Calculated properties

Calculations on Pca2₁ Hf0.75Zr0.25O2 with 12.5% Ga on cation sites, compensated by vacancies on 3.12% of O sites (zero stress, single Hf21Zr7Ga4O62 SQS cell, homogeneous polarization switching with polar and spacer layers interchanged) with DFT-PBEsol (remark: not checked against measurements) yield a transition-state energy for polarization switching, relative to the initial polar state of 59.1 meV per formula unit, a ΔE(reversed − initial), same dopant site occupancy of 47.6 meV per formula unit and a switched charge density along c divided by two (Ps) of 41.1 μC/cm2. Calculations on an O atom (bonded to 1 In, 1 Ga and 1 Zn; 3.58 Å from the defect) at an O vacancy holding one H (charge -1; as H on metal; the missing O was bonded to 2 In and 2 Zn; nearest metals In at 1.7 Å, In at 2.1 Å, Zn at 2.3 Å, Zn at 2.3 Å and In at 3.2 Å) in a-InGaZnO (In:Ga:Zn = 4:2:3) with LAK on r2SCAN geometries (remark: such values missed their lab check; a learned potential made the glass; metals trap two of the electrons, and in HSE06 such forms are almost never as stable as charge +1) yield an oxygen-17 quadrupolar coupling C_Q of 4.59 MHz. Calculations on a complex of a magnesium dopant on a zinc site and a tungsten dopant on an indium site in IGZO (InGaZnO4) [#10] (Ga and Zn ordered in rows, charge +1, spin 1, on the In site with 6 O at a mean 2.19 Å, about C1 symmetry, nucleus: Ga with 5 O at 1.86 to 2.16 Å, 3.6 Å from the atom with the most spin) with r2SCAN on HSE06 geometries (remark: sensitive to the k-mesh; rough, as it's sensitive to the k-mesh; the isotropic part lacks core polarization; in a test radical the isotropic part was over 25% off the all-electron value) yield a gallium-69 contact hyperfine constant of 15.0 MHz and a dipolar hyperfine coupling T(⁶⁹Ga) (A∥ = A_iso + 2T) of 0.70 MHz. Calculations on 4H-SiC (P63mc) with V on 2.78% of the Si sites (1.3×10²¹ cm⁻³) (periodic array of neutral dopants, site beside 4 C (quasi-cubic), at the undoped r2SCAN lattice, site symmetry m, no spin-orbit coupling) with DFT-r2SCAN (remark: not checked against measurements; another form is close in energy, and other methods may prefer it) yield a host-core-aligned shift of the valence band maximum (VBM) with doping of -0.084 eV, a spectral weight retained by the valence band edge of 92 %, a percentage contribution of vanadium to the valence band maximum (VBM) of 1.3 %, a minority-minus-majority spin splitting of the valence band maximum (VBM) of 0.005 eV, a CBM shift upon doping, with host-core alignment of -0.030 eV and a spectral weight retained by the conduction band edge of 75 %. Calculations on a surface Ta atom (bonded to 10 Ta, and to Ru of the adsorbate; 0.1 Å above the adsorbate-free surface's top heavy atom; one of 2 alike) beside the adsorbed product of the step RuCp2 → Ru(C5H5)* + C5H5* on uncovered (110) face of tantalum (surface coverage 0.81 nm⁻²) with r2SCAN on r2SCAN+rVV10 geometries (remark: the product may have lower forms) yield a Bader atomic charge q(Ta) in the electronic ground state of 0.21 e and a Bader charge on Ta in the core-hole state, including the charge of the hole of -0.52 e. With rev-vdW-DF2//r2SCAN+rVV10, we obtain for the etch step PF3(g) → F (on 1 In) + PF2 (on 1 As) (PF3 breaking its P-F bond) on clean InAs(110) (1.57 nm² supercell) (remark: not checked against measurements) an E_ads = E(surface + reactant) − E(surface) − E(reactant) of -0.31 eV and an E(product) − E(separated reactants) of 0.04 eV. With LAK on r2SCAN geometries, we obtain for an O atom (bonded to 4 In; 3.94 Å from the defect) at an O vacancy holding one H (charge -1; as H on metal; the missing O was bonded to 4 In; nearest metals In at 2.0 Å, In at 2.4 Å, Zn at 2.6 Å, In at 2.8 Å and In at 2.8 Å) in a-InGaZnO (In:Ga:Zn = 10:1:1) (remark: such values missed their lab check; a learned potential made the glass; it may ionize in a larger cell; metals trap two of the electrons, and in HSE06 such forms are almost never as stable as charge +1; includes a lasting rearrangement of the glass) an oxygen-17 quadrupolar coupling C_Q of 2.69 MHz. Calculations on As-substituted 2H-MoTe2 (P63/mmc, 1% of Te replaced, N_As = 2.6×10²⁰ cm⁻³) (ordered uncharged dopants in a bulk layered crystal, r2SCAN+rVV10-optimized lattice of the undoped material, spin-orbit effects ignored) with r2SCAN on r2SCAN+rVV10 geometries (remark: the same calculation in HSE06 missed its lab check; the sampled k-points may miss some valleys) yield a hole optical mass in the jellium-doped pure host at equal carrier density of 1.31 m₀ and a bare plasma energy of the undoped host with the same number of holes in jellium of 0.523 eV. With B3LYP-D4/C-PCM, we obtain for the intermediate formed during In–O scission of the In2O3 model cluster In(OH)2(H2O)-OIn(OH)2(H2O) by aqueous H2SO4 (3 further explicit waters, etchant at 1 mol/L, its parts already together, a path on which the metal first binds the new group; at this point: with the bond whole and a new group other than water on the metal) an In-O bond distance (bond to the leaving group) of 2.172 Å. Calculations on a Hf atom (bonded to 4 Cl, and to 3 O of the surface) of intact adsorbed HfCl4 on hydroxyl-covered α-Al2O3(1-102) bearing 4.1 bridging and 4.1 terminal OH per nm² (surface coverage 0.82 nm⁻²) with HSE06 ΔSCF on r2SCAN+rVV10 geometries (remark: not checked against measurements; a bond of the surface opens; less sure for a transition metal in a compound) yield a hafnium 4f7/2 core-electron binding energy shift (ΔCEBE) from Hf bonded to 4 Cl in gaseous HfCl4 of -2.20 eV. Calculations on a complex of a zirconium dopant on a silicon site and potassium at an interstitial site in quartz (silica) [#154] (charge 0, spin 1/2, about C1 symmetry, nucleus: Zr with 4 O at 1.98 to 2.03 Å, part of the defect and with the most spin) with DD-PBE0 on HSE06 geometries (remark: hardly checked against measurements for such a metal; this charge is never the stable one; the orbital term is left out, and may be large; the isotropic part lacks core polarization) yield a Zr-91 spin-dipolar hyperfine constant A_dip (A∥ = A_iso + 2A_dip) of -4.18 MHz. Calculations on an ordered alloy with Mg on 1 of 16 Cu sites in Cu [Fm-3m] (neutral Cu15Mg cell of symmetry Im-3m, in tension along [110], other stresses relaxed) with RPBE yield a true stress in tension at 1% strain of 1.02 GPa, a true stress in tension at 2.5% strain of 2.32 GPa, a true stress in tension at 5% strain of 3.55 GPa, a true stress in tension at 6.2% strain of 3.77 GPa, a true stress in tension at 7.5% strain of 3.82 GPa and a true stress in tension at 8.1% strain of 3.77 GPa. With DD-RSH-CAM, we obtain for a gold dopant on a titanium site in cubic strontium titanate a shortest Au–O separation, defect charge -3 of 1.97 Å and a magnitude of the Au displacement from its lattice site for defect charge -3 of 1.00 Å. With r2SCAN+rVV10, we obtain for the reaction Ge-Se + H2 → Ge-H + H-Se of one molecule with one Ge-Se bond in GeSe2 with an amorphous structure (at the top of the reaction barrier for one typical 2.37 Å bond, first shell of attacked Ge: 4 Se, of departing Se: 2 Ge, starting angle at Se 98°) (remark: a learned potential made the glass; other bonds change too) an imaginary vibrational frequency with the remaining glass atoms frozen of 223 1/cm, a distance between the attacked Ge and the leaving Se of 4.38 Å, a Ge(attacked)–H(attacking, from the molecule) distance of 2.07 Å, an interatomic distance between the reacting molecule's attacking H and the migrating H of 0.80 Å and a r(leaving Se···transferred H) of 2.13 Å. With r2SCAN+rVV10, we obtain for a gain peak (mostly the rock of CH3 bonded to N; the 3rd highest in wavenumber of 3 such) in the infrared difference spectrum (after less before, reacting groups only, field normal to the surface, 20 cm-1 line width) of the step Si-H* + Hf(NMe2)4 → Si-Hf(NMe2)3* + HNMe2 on 4H-SiC(0001):H (1 H per top Si) (1.0 nm² supercell) (remark: the product may have lower forms) a harmonic wavenumber of 1071 1/cm. With DFT-HSE06, we obtain for a complex of a lanthanum dopant on a hafnium site and a tungsten dopant on a hafnium site in baddeleyite-type hafnium oxide (charge 0, spin 1/2, about C1 symmetry, nucleus: Hf with 7 O at 2.04 to 2.22 Å, 3.38 Å from the atom with the most spin) (remark: hardly checked against measurements for such a metal; the isotropic part lacks core polarization) an A_iso(¹⁷⁷Hf) of 25.1 MHz and a dipolar ¹⁷⁷Hf hyperfine coupling constant T (A∥ = a_iso + 2T) of 0.82 MHz. Calculations on W_2 cluster on Si(100)-(2×1) with Cl on both dimer atoms, one apiece (lowest energy found, reactions with the surface allowed) with DFT-PBEsol (remark: the same calculation in r2SCAN+rVV10 missed its lab check; an atom lies within the surface; includes the cost of raising sunken adatoms to the surface; it reacts with the surface, and a lower structure may well be missing) yield an Eb/n relative to isolated adatoms (positive = attractive) of 0.50 eV. With PBEsol on HSE06 geometries, we obtain for Al on Ga's site next to Mg on Ga's site in β-Ga2O3 [C2/m] (charge +1, spin 1, on the Ga site with 6 O at a mean 2.00 Å and the Ga site with 6 O at a mean 2.00 Å, about C1 symmetry, nucleus: Ga with 4 O at 1.80 to 1.93 Å, 3.63 Å from the atom with the most spin) a CQ(⁶⁹Ga) of 25.8 MHz and a net unpaired spin inside the atomic Voronoi polyhedron of -0.003 electrons. With HSE06 on r2SCAN geometries, we obtain for an O atom (of a hydroxyl; neighbours Zn at 1.99 Å (which has 4 O), Zn at 2.04 Å (4 O), Zn at 2.16 Å (5 O); H at 1.024 Å; 1.02 Å from the defect) at interstitial H (charge +1; as a hydroxyl; nearest metals Zn at 2.2 Å, Zn at 2.4 Å, Zn at 2.5 Å, Zn at 2.6 Å and Zn at 3.0 Å) in amorphous ternary oxide containing indium and zinc in a mole ratio of 1 to 5 (remark: such values missed their lab check; a learned potential made the glass; includes a lasting rearrangement of the glass; the sign means little, as η is near 1) an oxygen-17 quadrupolar coupling C_Q of 2.86 MHz and an asymmetry parameter of the nuclear quadrupole interaction of 0.90. With LDA + Kubo-Greenwood on PBEsol geometries, we obtain for Zr randomly substituted for Al in ruthenium aluminide (RuAl) [#221] (concentration 24% on the aluminum sublattice, 11.8 per 100 sites overall, frozen ions, orientationally averaged) a ρ_res of 47.9 uOhm cm and a residual resistivity per unit defect concentration of 4.1 μΩ cm per % of sites. Calculations on the aqueous half-reaction [VCl5(H2O)] + e⁻ ⇌ [VCl5(H2O)]⁻ with r2SCAN-D4/SMD//B3LYP-D4 with 12 explicit outer waters (remark: the method's mean absolute error on like measurements is 0.30 V; a species often fell apart among outer waters) yield an E° vs SHE of 1.65 V. With r2SCAN+rVV10//rev-vdW-DF2, we obtain for dissociation of adsorbed cyclo[CH(SiI2)CHCHCHCH] into adsorbed cyclo[CH(SiI)CHCHCHCH] and adsorbed I on the Ni/Si-terminated NiSi(010) slab (axis convention b < a < c) (remark: not checked against measurements; a bond is so stretched that an adsorbate may be little more than its pieces) a reaction energy with each species adsorbed separately of -0.37 eV. Calculations on parallel-stacked bilayer ZnBr2 of CdI2 type with AbC–BcA layer sequence (stacking notation starts at the bottom, capitals mark anions) with HSE06-D3(BJ) on r2SCAN+rVV10 geometries (remark: not checked against measurements; sensitive to the layer spacing, which this method didn't relax) yield a total energy referenced to the AbC AbC stacking order of 2.64 meV per unit cell. Calculations on the reaction Zr(CH3O)* → Zr* + CH3O* on Si-terminated ZrSi2(021) (axes c < a < b) with optB88-vdW//rev-vdW-DF2 (remark: this method puts whole depositions too far uphill) yield a reaction energy with each species adsorbed separately of 0.46 eV. Calculations on a metal with a share of the trapped electrons at an O vacancy holding one H (charge -1; with two electrons trapped on metals) in a-InGaZnO (In:Ga:Zn = 3:2:1) with LAK on r2SCAN geometries (remark: such values missed their lab check, which had only other elements; a learned potential made the glass; most sites may ionize in a larger cell; some sites include a lasting rearrangement of the glass; most sites are probably less stable than at charge +1) yield an average absolute quadrupolar coupling constant C_Q of In-115, 3 sites bonded to 4 O and 1 H of 289 MHz and an unsigned ¹¹⁵In QCC (C_Q), avg. of the 10 sites with In–O CN of 5 of 174 MHz. With DFT-HSE06, we obtain for a C dangling bond (backed by three Si, a C adatom over a second-layer C) with added SH near the interface of SiO2 on the polar faces of 4H-SiC (0.4 Å into the amorphous SiO2 from interface 1, the Si face, (0001), of 4H-SiC against SiO2) (remark: one site in one model; the site was built around H, so may be tight; a lower structure may be missing; a nearby site is lower; a lower state of another sort isn't counted; its depth differs with its charge; not checked against measurements) an E_bind (>0 = bound) relative to free SH•, charge 0 before and after of 2.32 eV and a binding energy (positive if bound) relative to a free SH radical (Fermi level at the CBM of 4H-SiC) of 2.32 eV. With rev-vdW-DF2, we obtain for the reaction chd* → cyclo[CH2CHCHCHCHCH]* + H* on Ru(0001) precovered with 1.3 dmbd per nm² (1.59 nm² cell, chd: 1,3-cyclohexadiene, dmbd: 2,3-dimethylbutadiene) (remark: this method missed its lab check on clean surfaces' barriers) an activation energy from the adsorbed reactant of 0.01 eV. Calculations on the etch step (*Si)GeCl3 + *Ge-Cl → *Si + *Ge + GeCl4(g) (GeCl4 leaving, with a neighbour's Cl; once the site has reacted with 2 Cl2) on Cl-covered Si0.5Ge0.5(100) surface (2×1, 1 Cl on each dimer atom) (at the Ge that starts bonded to Cl at 2.18, Cl at 2.18, Cl at 2.19, Cl at 2.78 and Si at 2.53 Å, whose 2.53 Å bond breaks, 1.22 nm² cell) with HSE06-D3(BJ)//r2SCAN+rVV10 with a ωB97M-V cluster correction (remark: r2SCAN+rVV10 missed its lab check on desorption; includes the strain of a crowded layer; may include the relief of strain in an etched pit; one random arrangement of the alloy) yield an energy change on reaction to the separated products of -0.23 eV and a desorption energy E_des of the volatile product of 0.31 eV. With r2SCAN+rVV10, we obtain for the reaction SnCl2(g) → SnCl2* (addition to dangling bonds; the Sn atom bridges the two sites) at the two atoms of one dimer (bare Ge and bare Ge) on otherwise chlorine-terminated Ge(001) 2x1 surface (surface cell area 2.56 nm²) (remark: this method missed its lab check on barriers; no saddle was found; the barrier from the intact adsorbed state is unknown) an Ea from the start of the path of 0.00 eV. With PBEsol on r2SCAN geometries, we obtain for a palladium dopant on a tantalum site in Ta4N3 [#139] (vacancy-ordered rock-salt structure, lowest-energy inequivalent site) (remark: not checked against measurements) a solution energy of Pd relative to bulk Pd and bulk Ta of 2.13 eV. With RPBE on rescaled rev-vdW-DF2 geometries, we obtain for subsurface interstitial N under the Sc-terminated ScSi(010) surface (axes c < a < b, 1.7 N atoms/nm², most stable site up to 2.15 Å deep) (remark: the same calculation in rev-vdW-DF2 missed its lab check on pure metals) a nitrogen absorption energy (gas reference: NH3 minus 3/2 H2, negative for exothermic uptake) of 0.86 eV. Calculations on NO adsorbed on Mo(110) precovered with 2.3 (Cp) per nm² (1.75 nm² cell) with rev-vdW-DF2 yield a minimum adsorbate–surface N–Mo distance of 2.00 Å, a minimum adsorbate–surface O–Mo distance of 2.07 Å and a N–O bond length in the adsorbate of 1.46 Å.